{"compound": "Ti5Se4", "space_group": "No. 87", "method": "r2SCAN", "C33 [GPa]": 167.2, "C44 [GPa]": 62.18, "Hill-averaged Poisson ratio": 0.286, "longitudinal wave velocity of the polycrystalline aggregate [km s⁻¹]": 5.162, "polycrystalline shear wave velocity [km s⁻¹]": 2.824, "θD from elastic constants [K]": 356.4}
{"compound": "HfPd9Si2", "space_group": "No. 123", "method": "PBEsol", "C33 [GPa]": 282.6, "C44 [GPa]": 100.1, "Hill-averaged Poisson ratio": 0.329, "longitudinal wave velocity of the polycrystalline aggregate [km s⁻¹]": 5.220, "polycrystalline shear wave velocity [km s⁻¹]": 2.633, "θD from elastic constants [K]": 360.9}
{"compound": "Cr4Al", "space_group": "No. 87", "method": "r2SCAN", "C33 [GPa]": 427.1, "C44 [GPa]": 131.8, "Hill-averaged Poisson ratio": 0.262, "longitudinal wave velocity of the polycrystalline aggregate [km s⁻¹]": 7.897, "polycrystalline shear wave velocity [km s⁻¹]": 4.484, "θD from elastic constants [K]": 651.7}
{"compound": "NaCuSe", "space_group": "No. 194", "method": "WC", "C33 [GPa]": 39.14, "C44 [GPa]": 16.70, "Hill-averaged Poisson ratio": 0.267, "longitudinal wave velocity of the polycrystalline aggregate [km s⁻¹]": 4.099, "polycrystalline shear wave velocity [km s⁻¹]": 2.313, "θD from elastic constants [K]": 281.8}
{"compound": "SnNi3", "space_group": "No. 139", "method": "r2SCAN", "C33 [GPa]": 241.6, "C44 [GPa]": 86.92, "Hill-averaged Poisson ratio": 0.334, "longitudinal wave velocity of the polycrystalline aggregate [km s⁻¹]": 5.339, "polycrystalline shear wave velocity [km s⁻¹]": 2.666, "θD from elastic constants [K]": 383.0}
{"compound": "ZrP2O6F2", "space_group": "No. 164", "method": "rev-vdW-DF2", "C33 [GPa]": 17.14, "C44 [GPa]": 27.29, "Hill-averaged Poisson ratio": 0.190}
{"compound": "Na4WO5", "space_group": "No. 79", "method": "PBEsol", "C33 [GPa]": 45.97, "C44 [GPa]": 40.62, "Hill-averaged Poisson ratio": 0.243, "longitudinal wave velocity of the polycrystalline aggregate [km s⁻¹]": 4.160, "polycrystalline shear wave velocity [km s⁻¹]": 2.425, "θD from elastic constants [K]": 344.4}
{"compound": "Ti5WRe4", "space_group": "No. 123", "system": "pressurized to 4 GPa", "method": "r2SCAN", "C33 [GPa]": 326.9, "C44 [GPa]": 60.44, "Hill-averaged Poisson ratio": 0.377, "longitudinal wave velocity of the polycrystalline aggregate [km s⁻¹]": 5.055, "polycrystalline shear wave velocity [km s⁻¹]": 2.246, "θD from elastic constants [K]": 306.9}
{"compound": "Sc6In2ON", "space_group": "No. 123", "method": "r2SCAN", "C33 [GPa]": 210.2, "C44 [GPa]": 83.15, "Hill-averaged Poisson ratio": 0.203, "longitudinal wave velocity of the polycrystalline aggregate [km s⁻¹]": 6.594, "polycrystalline shear wave velocity [km s⁻¹]": 4.024, "θD from elastic constants [K]": 507.9}
{"compound": "ruthenium(VIII) oxide (RuO4)", "space_group": "No. 121", "method": "LDA+U", "C33 [GPa]": 50.05, "C44 [GPa]": 16.79, "Hill-averaged Poisson ratio": 0.253}
{"compound": "Li2SiWO6", "space_group": "R3", "method": "PBEsol", "C33 [GPa]": 131.9, "C44 [GPa]": 22.83, "Hill-averaged Poisson ratio": 0.296, "longitudinal wave velocity of the polycrystalline aggregate [km s⁻¹]": 5.523, "polycrystalline shear wave velocity [km s⁻¹]": 2.973, "θD from elastic constants [K]": 463.3}
{"compound": "Lu4FeZn3", "space_group": "P4/mmm", "method": "PBEsol", "C33 [GPa]": 103.0, "C44 [GPa]": 54.30, "Hill-averaged Poisson ratio": 0.298, "longitudinal wave velocity of the polycrystalline aggregate [km s⁻¹]": 3.600, "polycrystalline shear wave velocity [km s⁻¹]": 1.932, "θD from elastic constants [K]": 240.0}
{"compound": "RhTeBr", "space_group": "No. 156", "method": "BEEF-vdW", "C33 [GPa]": 12.34, "C44 [GPa]": 2.73, "Hill-averaged Poisson ratio": 0.280}
{"compound": "Y2PdZnO6", "space_group": "R-3", "method": "PBEsol", "C33 [GPa]": 106.7, "C44 [GPa]": 33.06, "Hill-averaged Poisson ratio": 0.343, "longitudinal wave velocity of the polycrystalline aggregate [km s⁻¹]": 5.227, "polycrystalline shear wave velocity [km s⁻¹]": 2.554, "θD from elastic constants [K]": 377.8}
{"compound": "HfNbGaC", "space_group": "P-6m2", "system": "on the lattice of TiNbGaC", "method": "PBEsol", "C33 [GPa]": 382.1, "C44 [GPa]": 164.2, "Hill-averaged Poisson ratio": 0.271, "longitudinal wave velocity of the polycrystalline aggregate [km s⁻¹]": 6.334, "polycrystalline shear wave velocity [km s⁻¹]": 3.551, "θD from elastic constants [K]": 492.1}
{"compound": "Pd6Cu", "space_group": "No. 148", "method": "PBEsol", "C33 [GPa]": 309.5, "C44 [GPa]": 46.30, "Hill-averaged Poisson ratio": 0.377, "longitudinal wave velocity of the polycrystalline aggregate [km s⁻¹]": 4.790, "polycrystalline shear wave velocity [km s⁻¹]": 2.127, "θD from elastic constants [K]": 295.3}